First-principles data

Q: What does DFT-r2SCAN give for polar orthorhombic (Pca21) ZrO2 with N on 3.12% of the anion sites and compensating vacancies on 1.56% of the O sites ((001) film at +2% biaxial strain, Zr32O61N2 cell, uniform polarization reversal with the polar and spacer layers swapping roles) (remark: the same calculation in r2SCAN+rVV10 missed its lab check; real films switch at far lower fields)?
A: The theoretical intrinsic coercivity from the steepest slope of the polarization-reversal path, forward is 21.0 MV/cm and the intrinsic coercive field from the maximum slope of the switching path, backward is 23.0 MV/cm.

Q: What does DFT-r2SCAN give for Tb-doped polar orthorhombic HfO2 (Pca2₁) with Tb on 6.25% of cation sites and charge-compensating vacancies on 1.56% of O sites (at zero stress, one Hf30Tb2O63 SQS realization, spatially uniform switching, roles of polar and spacer layers exchanged) (remark: the same calculation in r2SCAN+rVV10 missed its lab check; another path to the same state is lower; real films switch at far lower fields)?
A: The theoretical intrinsic coercivity from the steepest slope of the polarization-reversal path, forward is 13.5 MV/cm and the intrinsic coercive field from the maximum slope of the switching path, backward is 11.3 MV/cm.

Q: What does DFT (LDA) give for Hf0.5Zr0.5O2:(La,Ta) in the polar Pca2₁ phase, on 6.25% and 6.25% of cation sites respectively ((001)-oriented film at -2% epitaxial strain, biaxial, one Hf14Zr14La2Ta2O64 special quasirandom structure, uniform switching through the Pbcm phase, oxygen ions passing through the cation planes) (remark: the same calculation in r2SCAN+rVV10 missed its lab check; real films switch at far lower fields)?
A: The theoretical intrinsic coercivity from the steepest slope of the polarization-reversal path, forward is 17.6 MV/cm and the intrinsic coercive field from the maximum slope of the switching path, backward is 16.7 MV/cm.

Q: What does DFT (LDA) give for wurtzite GaN with 33.3% Lu on the cation sublattice (film orientation (0001), biaxial strain -1%, one Ga32Lu16N48 SQS, switching path: uniform, via layered hexagonal) (remark: the same calculation in r2SCAN+rVV10 missed its lab check; real films switch at far lower fields)?
A: The theoretical intrinsic coercivity from the steepest slope of the polarization-reversal path, forward is 31.8 MV/cm and the intrinsic coercive field from the maximum slope of the switching path, backward is 32.0 MV/cm.

Q: What does DFT-r2SCAN give for polar orthorhombic (Pca21) HfO2 with Sc on 6.25% of the cation sites and compensating vacancies on 1.56% of the O sites ((001) film at +1% biaxial strain, one quasi-random Hf30Sc2O63 cell, uniform polarization reversal with oxygen crossing the cation planes, through Pbcm) (remark: the same calculation in r2SCAN+rVV10 missed its lab check; real films switch at far lower fields)?
A: The theoretical intrinsic coercivity from the steepest slope of the polarization-reversal path, forward is 18.9 MV/cm and the intrinsic coercive field from the maximum slope of the switching path, backward is 18.8 MV/cm.

Task: estimate the DFT-PBEsol result for titanium-doped Hf0.25Zr0.75O2 in the polar Pca2_1 phase, Ti on 3.12% of cation sites (σ = 0, Zr24Hf7TiO64 SQS (one configuration), homogeneous P reversal through Pbcm, O anions traversing the metal planes) (remark: the same calculation in r2SCAN+rVV10 missed its lab check; real films switch at far lower fields).
Answer: theoretical intrinsic coercivity from the steepest slope of the polarization-reversal path, forward 14.5 MV/cm and intrinsic coercive field from the maximum slope of the switching path, backward 14.5 MV/cm

Task: estimate the DFT (LDA) result for polar orthorhombic (Pca21) HfO2 with Al on 6.25% of the cation sites and Ta on 6.25% of the cation sites ((001) film at -2% biaxial strain, one quasi-random Hf28Al2Ta2O64 cell, uniform polarization reversal through the tetragonal structure) (remark: the same calculation in r2SCAN+rVV10 missed its lab check; real films switch at far lower fields).
Answer: theoretical intrinsic coercivity from the steepest slope of the polarization-reversal path, forward 29.4 MV/cm and intrinsic coercive field from the maximum slope of the switching path, backward 17.5 MV/cm

Task: estimate the DFT-r2SCAN result for wurtzite ZnO doped with Y (8.33% of cation sites), charge-compensated by cation vacancies (4.17% of cation sites) (unstressed, one Zn42Y4O48 SQS, uniform polarity inversion across the flat-layer hexagonal state) (remark: the same calculation in r2SCAN+rVV10 missed its lab check; real films switch at far lower fields).
Answer: theoretical intrinsic coercivity from the steepest slope of the polarization-reversal path, forward 16.3 MV/cm and intrinsic coercive field from the maximum slope of the switching path, backward 17.6 MV/cm

Task: estimate the DFT-r2SCAN result for cerium-doped Hf0.5Zr0.5O2 in the polar Pca2_1 phase, Ce on 12.5% of cation sites (film orientation (001), biaxial strain 0%, one Hf14Zr14Ce4O64 SQS, switching path: uniform, via tetragonal) (remark: the same calculation in r2SCAN+rVV10 missed its lab check; real films switch at far lower fields).
Answer: theoretical intrinsic coercivity from the steepest slope of the polarization-reversal path, forward 10.0 MV/cm and intrinsic coercive field from the maximum slope of the switching path, backward 9.7 MV/cm

Q: What does DFT-PBEsol give for silicon-doped Hf0.75Zr0.25O2 in the polar Pca2_1 phase, Si on 6.25% of cation sites (σ = 0, Hf23Zr7Si2O64 SQS (one configuration), homogeneous P reversal through Pbcm, O anions traversing the metal planes) (remark: the same calculation in r2SCAN+rVV10 missed its lab check; real films switch at far lower fields)?
A: The theoretical intrinsic coercivity from the steepest slope of the polarization-reversal path, forward is 20.4 MV/cm and the intrinsic coercive field from the maximum slope of the switching path, backward is 20.4 MV/cm.

Q: What does DFT-r2SCAN give for Nd-doped polar orthorhombic ZrO2 (Pca2₁) with Nd on 6.25% of cation sites and charge-compensating vacancies on 1.56% of O sites (ε = -2% (biaxial), (111) film, Zr30Nd2O63 SQS supercell, uniform P reversal, spacer and polar layers trading places) (remark: the same calculation in r2SCAN+rVV10 missed its lab check; real films switch at far lower fields)?
A: The theoretical intrinsic coercivity from the steepest slope of the polarization-reversal path, forward is 5.9 MV/cm and the intrinsic coercive field from the maximum slope of the switching path, backward is 2.8 MV/cm.

Task: estimate the DFT-r2SCAN result for Y-doped polar orthorhombic HfO2 (Pca2₁) with Y on 6.25% of cation sites and charge-compensating vacancies on 1.56% of O sites (ε = +2% (biaxial), (111) film, Hf30Y2O63 SQS supercell, uniform P reversal, spacer and polar layers trading places) (remark: the same calculation in r2SCAN+rVV10 missed its lab check; another path to the same state is lower; real films switch at far lower fields).
Answer: theoretical intrinsic coercivity from the steepest slope of the polarization-reversal path, forward 11.9 MV/cm and intrinsic coercive field from the maximum slope of the switching path, backward 10.5 MV/cm

Q: What does DFT-r2SCAN give for wurtzite GaN with Li on 2.08% of the cation sites and Hf on 4.17% of the cation sites (stress-free, one quasi-random Ga45Hf2LiN48 cell, uniform polarization reversal through the layered hexagonal structure) (remark: the same calculation in r2SCAN+rVV10 missed its lab check; real films switch at far lower fields)?
A: The theoretical intrinsic coercivity from the steepest slope of the polarization-reversal path, forward is 34.1 MV/cm and the intrinsic coercive field from the maximum slope of the switching path, backward is 34.0 MV/cm.

Q: What does DFT-r2SCAN give for polar orthorhombic (Pca21) Hf0.5Zr0.5O2 with Sc on 12.5% of the cation sites and Mo on 6.25% of the cation sites (stress-free, one quasi-random Hf13Zr13Sc4Mo2O64 cell, uniform polarization reversal with the polar and spacer layers swapping roles) (remark: the same calculation in r2SCAN+rVV10 missed its lab check; another path to the same state is lower; real films switch at far lower fields)?
A: The theoretical intrinsic coercivity from the steepest slope of the polarization-reversal path, forward is 10.2 MV/cm and the intrinsic coercive field from the maximum slope of the switching path, backward is 11.5 MV/cm.

Q: What does r2SCAN+rVV10 give for Mg and Si co-doped wurtzite AlN (16.7% and 16.7% of cation sites, respectively) (film orientation (0001), biaxial strain -2%, one Al32Mg8Si8N48 SQS, switching path: uniform, via layered hexagonal) (remark: this method missed its lab check; real films switch at far lower fields)?
A: The theoretical intrinsic coercivity from the steepest slope of the polarization-reversal path, forward is 46.9 MV/cm and the intrinsic coercive field from the maximum slope of the switching path, backward is 48.1 MV/cm.

Task: estimate the DFT (LDA) result for Zn,O-codoped wurtzite Al0.67Sc0.33N with 4.17% of the cation sites occupied by Zn and 4.17% of the anion sites by O (unstressed, one Al30Sc16Zn2N46O2 SQS, uniform polarity inversion across the flat-layer hexagonal state) (remark: the same calculation in r2SCAN+rVV10 missed its lab check; real films switch at far lower fields).
Answer: theoretical intrinsic coercivity from the steepest slope of the polarization-reversal path, forward 8.1 MV/cm and intrinsic coercive field from the maximum slope of the switching path, backward 8.2 MV/cm

Task: estimate the DFT-r2SCAN result for Nd-doped polar orthorhombic HfO2 (Pca2₁) with Nd on 6.25% of cation sites and charge-compensating vacancies on 1.56% of O sites (film orientation (001), biaxial strain 0%, one Hf30Nd2O63 SQS, switching path: uniform, via tetragonal) (remark: the same calculation in r2SCAN+rVV10 missed its lab check; the tetragonal structure is distorted; real films switch at far lower fields).
Answer: theoretical intrinsic coercivity from the steepest slope of the polarization-reversal path, forward 16.9 MV/cm and intrinsic coercive field from the maximum slope of the switching path, backward 11.2 MV/cm

Q: What does DFT-PBEsol give for Ba-doped polar orthorhombic Hf0.5Zr0.5O2 (Pca2₁) with Ba on 3.12% of cation sites and charge-compensating vacancies on 1.56% of O sites (ε = +3% (biaxial), (111) film, Zr16Hf15BaO63 SQS supercell, uniform P reversal, spacer and polar layers trading places) (remark: the same calculation in r2SCAN+rVV10 missed its lab check; real films switch at far lower fields)?
A: The theoretical intrinsic coercivity from the steepest slope of the polarization-reversal path, forward is 10.1 MV/cm and the intrinsic coercive field from the maximum slope of the switching path, backward is 9.8 MV/cm.

Task: estimate the DFT-r2SCAN result for Ca and Nb co-doped wurtzite GaN (25% and 12.5% of cation sites, respectively) (unstressed, one Ga30Ca12Nb6N48 SQS, uniform polarity inversion across the flat-layer hexagonal state) (remark: the same calculation in r2SCAN+rVV10 missed its lab check; real films switch at far lower fields).
Answer: theoretical intrinsic coercivity from the steepest slope of the polarization-reversal path, forward 23.0 MV/cm and intrinsic coercive field from the maximum slope of the switching path, backward 23.2 MV/cm

Task: estimate the DFT (LDA) result for wurtzite ZnO with Y on 4.17% of the cation sites and compensating vacancies on 2.08% of the cation sites (stress-free, one quasi-random Zn45Y2O48 cell, uniform polarization reversal through the layered hexagonal structure) (remark: the same calculation in r2SCAN+rVV10 missed its lab check; includes an atom's hop to another site; real films switch at far lower fields).
Answer: theoretical intrinsic coercivity from the steepest slope of the polarization-reversal path, forward 20.4 MV/cm and intrinsic coercive field from the maximum slope of the switching path, backward 20.0 MV/cm

Q: What does r2SCAN+rVV10 give for polar orthorhombic (Pca21) ZrO2 with Al on 6.25% of the cation sites and compensating vacancies on 1.56% of the O sites, with the dopants filling adjacent cation planes in turn, normal to the polar phase's b axis (stress-free, Zr30Al2O63 cell, uniform polarization reversal with oxygen crossing the cation planes, through Pbcm) (remark: this method missed its lab check; real films switch at far lower fields)?
A: The theoretical intrinsic coercivity from the steepest slope of the polarization-reversal path, forward is 13.5 MV/cm and the intrinsic coercive field from the maximum slope of the switching path, backward is 15.5 MV/cm.

Q: What does DFT-PBEsol give for oxygen-deficient ferroelectric o-phase ZrO2 (Pca2_1), uncompensated, O-site vacancy fraction 3.12% ((111) film, +2% biaxial strain, Zr32O62 supercell, uniform switching with polar and spacer layers exchanging roles) (remark: the same calculation in r2SCAN+rVV10 missed its lab check; real films switch at far lower fields)?
A: The theoretical intrinsic coercivity from the steepest slope of the polarization-reversal path, forward is 8.7 MV/cm and the intrinsic coercive field from the maximum slope of the switching path, backward is 4.9 MV/cm.

Q: What does DFT-r2SCAN give for Ca and Si co-doped wurtzite AlN (16.7% and 16.7% of cation sites, respectively) (film orientation (0001), biaxial strain -1%, one Al32Ca8Si8N48 SQS, switching path: uniform, via layered hexagonal) (remark: the same calculation in r2SCAN+rVV10 missed its lab check; real films switch at far lower fields)?
A: The theoretical intrinsic coercivity from the steepest slope of the polarization-reversal path, forward is 53.2 MV/cm and the intrinsic coercive field from the maximum slope of the switching path, backward is 55.5 MV/cm.

Q: What does r2SCAN+rVV10 give for HfO2:(Y,V) in the polar Pca2₁ phase, on 6.25% and 6.25% of cation sites respectively (at zero stress, one Hf28Y2V2O64 SQS realization, spatially uniform switching, roles of polar and spacer layers exchanged) (remark: this method missed its lab check; another path to the same state is lower; real films switch at far lower fields)?
A: The theoretical intrinsic coercivity from the steepest slope of the polarization-reversal path, forward is 11.2 MV/cm and the intrinsic coercive field from the maximum slope of the switching path, backward is 11.1 MV/cm.

Task: estimate the DFT-PBEsol result for La-doped polar orthorhombic ZrO2 (Pca2₁) with La on 6.25% of cation sites and charge-compensating vacancies on 1.56% of O sites ((111)-oriented film at +1% epitaxial strain, biaxial, one Zr30La2O63 special quasirandom structure, uniform switching through the Pbcm phase, oxygen ions passing through the cation planes) (remark: the same calculation in r2SCAN+rVV10 missed its lab check; real films switch at far lower fields).
Answer: theoretical intrinsic coercivity from the steepest slope of the polarization-reversal path, forward 15.8 MV/cm and intrinsic coercive field from the maximum slope of the switching path, backward 14.8 MV/cm

Q: What does DFT-PBEsol give for ZrO2:(Zn,Mo) in the polar Pca2₁ phase, on 6.25% and 6.25% of cation sites respectively (at zero stress, one Zr28Zn2Mo2O64 SQS realization, spatially uniform switching, roles of polar and spacer layers exchanged) (remark: the same calculation in r2SCAN+rVV10 missed its lab check; real films switch at far lower fields)?
A: The theoretical intrinsic coercivity from the steepest slope of the polarization-reversal path, forward is 5.7 MV/cm and the intrinsic coercive field from the maximum slope of the switching path, backward is 6.0 MV/cm.

Q: What does DFT-r2SCAN give for Tb-doped polar orthorhombic HfO2 (Pca2₁) with Tb on 12.5% of cation sites and charge-compensating vacancies on 3.12% of O sites (at zero stress, one Hf28Tb4O62 SQS realization, spatially uniform switching, roles of polar and spacer layers exchanged) (remark: the same calculation in r2SCAN+rVV10 missed its lab check; real films switch at far lower fields)?
A: The theoretical intrinsic coercivity from the steepest slope of the polarization-reversal path, forward is 10.1 MV/cm and the intrinsic coercive field from the maximum slope of the switching path, backward is 3.0 MV/cm.

Task: estimate the DFT-r2SCAN result for HfO2:(Sc,P) in the polar Pca2₁ phase, on 3.12% and 3.12% of cation sites respectively (σ = 0, Hf30ScPO64 SQS (one configuration), homogeneous P reversal through Pbcm, O anions traversing the metal planes) (remark: the same calculation in r2SCAN+rVV10 missed its lab check; real films switch at far lower fields).
Answer: theoretical intrinsic coercivity from the steepest slope of the polarization-reversal path, forward 34.5 MV/cm and intrinsic coercive field from the maximum slope of the switching path, backward 37.4 MV/cm

Q: What does DFT (LDA) give for Na and Al co-doped wurtzite ZnO (8.33% and 8.33% of cation sites, respectively) (unstressed, one Zn40Na4Al4O48 SQS, uniform polarity inversion across the flat-layer hexagonal state) (remark: the same calculation in r2SCAN+rVV10 missed its lab check; real films switch at far lower fields)?
A: The theoretical intrinsic coercivity from the steepest slope of the polarization-reversal path, forward is 15.7 MV/cm and the intrinsic coercive field from the maximum slope of the switching path, backward is 16.0 MV/cm.

Task: estimate the r2SCAN+rVV10 result for Sr-doped polar orthorhombic Hf0.25Zr0.75O2 (Pca2₁) with Sr on 3.12% of cation sites and charge-compensating vacancies on 1.56% of O sites (at zero stress, one Zr24Hf7SrO63 SQS realization, spatially uniform switching, roles of polar and spacer layers exchanged) (remark: this method missed its lab check; real films switch at far lower fields).
Answer: theoretical intrinsic coercivity from the steepest slope of the polarization-reversal path, forward 10.2 MV/cm and intrinsic coercive field from the maximum slope of the switching path, backward 9.0 MV/cm

Q: What does r2SCAN+rVV10 give for Sc-doped polar orthorhombic Hf0.25Zr0.75O2 (Pca2₁) with Sc on 12.5% of cation sites and charge-compensating vacancies on 3.12% of O sites (zero stress, one Zr21Hf7Sc4O62 SQS supercell, coherent switching path through the t-phase) (remark: this method missed its lab check; probably an upper bound; real films switch at far lower fields)?
A: The theoretical intrinsic coercivity from the steepest slope of the polarization-reversal path, forward is 5.8 MV/cm and the intrinsic coercive field from the maximum slope of the switching path, backward is 4.7 MV/cm.

Task: estimate the r2SCAN+rVV10 result for polar orthorhombic ZrO2 (space group Pca2_1) with 12.5% of the cations replaced by Gd and 6.25% of the anions replaced by F (σ = 0, Zr28Gd4O60F4 SQS (one configuration), homogeneous P reversal through Pbcm, O anions traversing the metal planes) (remark: this method missed its lab check; real films switch at far lower fields).
Answer: theoretical intrinsic coercivity from the steepest slope of the polarization-reversal path, forward 13.6 MV/cm and intrinsic coercive field from the maximum slope of the switching path, backward 13.4 MV/cm